DFT results

## intermetallic LaCuZn [Imma]
DFT-r2SCAN results
average volume per atom: 19.6 Å3/atom

## barium indium oxide Ba7In3O2 [Cmmm]
r²SCAN+rVV10 results
average volume per atom: 32.8 Å3/atom

## LiSc3Ru2 [P-3m1]
DFT-r2SCAN results
average volume per atom: 16.9 Å3/atom

## magnesium zinc nitride MgZn2N2 [P-3m1]
DFT-r2SCAN results
average volume per atom: 10.9 Å3/atom

## zinc beryllium telluride ZnBe2Te3 [Cc]
DFT-r2SCAN results
average volume per atom: 24.5 Å3/atom

## ZnTi5N6 [C2/m]
DFT-r2SCAN results
average volume per atom: 9.5 Å3/atom

## GeSiS4 [I-4]
DFT-r2SCAN results
average volume per atom: 23.3 Å3/atom

## strontium zinc tin selenide SrZnSnSe4 [Fdd2]
r²SCAN+rVV10 results
average volume per atom: 27.8 Å3/atom

## NaInCl3 [P21]
DFT-r2SCAN results
average volume per atom: 25.7 Å3/atom

## Ag2GeTe2Se [Imm2]
DFT-r2SCAN results
average volume per atom: 29.3 Å3/atom

## mercury titanium oxide HgTi2O5 [Cmcm]
DFT-HSE06 results
average volume per atom: 15.0 Å3/atom

## rubidium zinc oxide Rb2Zn3O4 [C2/c]
DFT-r2SCAN results
average volume per atom: 15.4 Å3/atom